| crystal | space group | functional | quadrupole coupling size (In) [MHz] | highest NQR line (In) [MHz] |
|---|---|---|---|---|
| Mg7Zn2In2 | C2/m | r2SCAN | 123 | 20.4 |